Within GGA-PBEsol, V4C3 (C2/m) is found to have a bulk modulus K of 251 GPa.
Within HSE, Ca5Se4Te (Immm) is found to have a bulk modulus K of 48 GPa.
LaRh2Si2C (I4/mmm) was studied in HSE, where its bulk modulus K equals 175 GPa.
Within PET-OMAD-S (machine-learned potential), VHfNbC3 (P-3m1) is found to have a bulk modulus K of 266 GPa.